Computed values

| formula | space group | theory | average DOS within approximately ±0.4 eV of the Fermi level [states/eV per atom] |
|---|---|---|---|
| Ag3Br2Cl2 | P-1 | r2SCAN | 0.389 |